LuNi0.5Cr0.5O3 (space group Pnma), random alloy | r2SCAN+U | mean abs. μ_spin in Cr spheres: 2.20 μ_B | mean abs. μ_spin in Ni spheres: 1.37 μ_B
ScRhZn4 intermetallic (space group F-43m, cubic), (100) slab, top layer half a layer of Rh, then 2 Zn, from the bulk band edges | r2SCAN | VBM depth below vacuum: 4.31 eV
lanthanum nickel antimonide LaNiSb (space group F-43m, cubic), (111) slab, top layer La, then Ni, from the bulk band edges | HSE06 | electron affinity (EA): 2.12 eV
ZrxLu1−xGe2 (x = 0.5) (space group Cmcm, orthorhombic), randomly substituted solid solution | r2SCAN | mixing enthalpy ΔH_mix: -5.2 meV per atom | regular-solution coefficient of the mixing energy: -0.062 eV per shared site | D_calc: 8.12 g/cc | relative volume deviation from Vegard's law: -0.6 %
NaCl-type BaS, Y at the Ba position (YBa), at the defect's most favorable μ limit | r2SCAN+rVV10 with HSE06 band edges | formation energy with the Fermi level at midgap: -1.00 eV
4H-SiC, As–Cl complex (AsSi–ClC) | HSE06 (remark: As_Si–Cl_C(+4) may not be converged) | binding energy E_b (As_Si^+1 + Cl_C^+3 -> (As_Si-Cl_C)^+4, positive = bound): -2.07 eV
barium silver tin selenide BaAg2SnSe4 (space group I222, orthorhombic), (010) slab, top layer 2 Se, then BaAg2Sn | r2SCAN+rVV10 | mean in-plane tensile surface stress: 0.7 N/m
lithium praseodymium antimonide Li3PrSb2 (space group P-3m1, trigonal), (01-11) slab, top layer half a layer of Li, then Li and Sb | r2SCAN | mean in-plane tensile surface stress: 0.4 N/m
Ba4PdPt (space group C2/m) | r2SCAN+rVV10 | Ba–Pt nearest-neighbor distance: 3.11 angstrom | Ba–Pd nearest-neighbor distance: 3.14 angstrom
ordered CuIn0.5Ga0.5Se2 (space group I-42m, tetragonal), (103) slab, top layer half a layer of Cu, then Se | r2SCAN | mean E_surf: 0.45 J/m² | mean direction-averaged surface stress (tensile positive): 0.2 N/m
Ba5SnTe6 (space group C2/m), Te vacancy, site 4i at 0.26 0 0.74 | r2SCAN+rVV10 with HSE06 band edges (remark: further charges may be stable) | (+2/+1) CTL above the VBM: 1.50 eV | (+2/+1) CTL below the CBM: 0.80 eV | (+1/0) CTL above the VBM: 1.82 eV | (+1/0) CTL below the CBM: 0.47 eV
BaGa2SiS6 (space group P1, triclinic), (01-2) slab, top layer BaS3 (out of BaS6), then GaSi and, on the other side, top layer 3 S (out of BaS6), then Ga | r2SCAN | mean E_surf: 0.70 J/m² | mean direction-averaged surface stress (tensile positive): 0.3 N/m
Si, V_Si-mediated Se_Si diffusion, q=+1, unpaired electrons: 1 | r2SCAN (remark: The lowest form's or the saddle's largest moves, in the smaller cell and then in HSE06, add up to over 0.8 Å, so HSE06's value is less sure) | 3D migration energy barrier E_m: 1.97 eV | peak energy of the highest guest-atom jump: 1.31 eV
Ba3GeO5 (space group P4/ncc, tetragonal) | r2SCAN | formation energy: -2.74 eV atom⁻¹
platinum tin selenide PtSnSe (space group Pca2_1, orthorhombic), (021) slab, top layer half a layer of Se, then Sn, Pt, Se and Sn, from the bulk band edges | r2SCAN | VBM depth below vacuum: 5.02 eV
NaCl-type CaSe, Mn at the Ca position (MnCa) | r2SCAN+rVV10 with HSE06 band edges | no. of unpaired e⁻ (charge +1): 4 | no. of unpaired e⁻ (charge 0): 5